First-principles data

r2SCAN+U run on NiVO3 (space group Cmcm) finished: E_f = -1.93 eV atom⁻¹
r²SCAN run on Ir2MnSb (space group I4/mmm) finished: V/N = 15.5 Å³ per atom